DFT results

[r2SCAN] (-3 1 7)//(0 0 -1) asymmetric boundary (59°) in MnP-structured NiSi (remark: a lower structure may exist): V_exc per unit area = 0.15 angstrom, nearest-neighbour Si–Si spacing (minimum) = 2.39 angstrom, minimum Si-Ni distance = 2.19 angstrom, nearest-neighbour Ni–Ni spacing (minimum) = 2.40 angstrom
[r2SCAN] asymmetric [111] tilt grain boundary in fcc Rh with misorientation angle 19.1° and boundary planes (-1 5 -4)/(-1 2 -1): V_exc per unit area = 0.33 angstrom, nearest-neighbour Rh–Rh spacing (minimum) = 2.39 angstrom
[r2SCAN] asymmetric 27.8° grain boundary (2 -8 7)/(-10 4 1) (Σ13) in fluorite CoSi2 (remark: a lower structure may exist): V_exc per unit area = 0.20 angstrom, nearest-neighbour Si–Si spacing (minimum) = 2.30 angstrom, minimum Si-Co distance = 2.13 angstrom, nearest-neighbour Co–Co spacing (minimum) = 2.52 angstrom
[r2SCAN] the asymmetric 48.2° grain boundary (5 -7 1)/(-1 -1 1) (Σ15) in bcc W: V_exc per unit area = 0.28 angstrom, nearest-neighbour W–W spacing (minimum) = 2.46 angstrom
[r2SCAN] 90.0° [110] (-1 1 0)/(0 0 -1) asymmetric tilt grain boundary in CsCl-type RuAl (remark: without spin, though a magnetic state lies lower): V_exc per unit area = 0.33 angstrom, nearest-neighbour Al–Al spacing (minimum) = 2.67 angstrom, minimum Al-Ru distance = 2.37 angstrom, nearest-neighbour Ru–Ru spacing (minimum) = 2.38 angstrom
[r2SCAN] asymmetric 19.1° tilt grain boundary about [0001], (2 -3 1 0)/(1 -1 0 0) in hcp Ru: V_exc per unit area = 0.30 angstrom, nearest-neighbour Ru–Ru spacing (minimum) = 2.35 angstrom
[r2SCAN] asymmetric 40.5° grain boundary (5 -14 3)/(-5 -13 6) (Σ23) in CsCl-type NiAl: V_exc per unit area = 0.35 angstrom, nearest-neighbour Al–Al spacing (minimum) = 2.51 angstrom, minimum Al-Ni distance = 2.27 angstrom, nearest-neighbour Ni–Ni spacing (minimum) = 2.35 angstrom
[r2SCAN] asymmetric (-1 1 -10)/(1 0 1) grain boundary with a misorientation of 56° in C11b WSi2 (remark: a lower structure may exist): V_exc per unit area = 0.39 angstrom, nearest-neighbour Si–Si spacing (minimum) = 2.25 angstrom, minimum Si-W distance = 2.45 angstrom, nearest-neighbour W–W spacing (minimum) = 2.94 angstrom
[r2SCAN] asymmetric 88° grain boundary (0 -1 1)/(2 3 -1) in δ-Ni2Si: V_exc per unit area = 0.10 angstrom, nearest-neighbour Si–Si spacing (minimum) = 2.47 angstrom, minimum Si-Ni distance = 2.22 angstrom, nearest-neighbour Ni–Ni spacing (minimum) = 2.41 angstrom
[r2SCAN] superlattice intrinsic stacking fault on (1 1 1) with displacement vector 1/3[-1 -1 2] in L12 Al3Sc: V_exc per unit area = -0.06 angstrom, nearest-neighbour Al–Al spacing (minimum) = 2.75 angstrom, minimum Al-Sc distance = 2.88 angstrom, nearest-neighbour Sc–Sc spacing (minimum) = 4.05 angstrom
[r2SCAN] intrinsic stacking fault on (1 1 1) with displacement vector 1/6[1 1 -2] in fcc Al: V_exc per unit area = 0.05 angstrom, nearest-neighbour Al–Al spacing (minimum) = 2.82 angstrom
[r2SCAN] the Al-rich antiphase boundary on (1 1 1) with displacement vector 1/2[1 -1 1] in CsCl-type ScAl: excess volume per area (against the perfect crystal with as many atoms) = 0.37 Å, nearest-neighbour Al–Al spacing (minimum) = 2.79 angstrom, minimum Al-Sc distance = 2.89 angstrom, nearest-neighbour Sc–Sc spacing (minimum) = 3.04 angstrom
[r2SCAN] (-1 -1 0)//(-1 0 1) asymmetric boundary (95°) in FeB-structured TiSi (remark: may depend on the cell's size): V_exc per unit area = 0.20 angstrom, nearest-neighbour Si–Si spacing (minimum) = 2.30 angstrom, minimum Si-Ti distance = 2.43 angstrom, nearest-neighbour Ti–Ti spacing (minimum) = 2.76 angstrom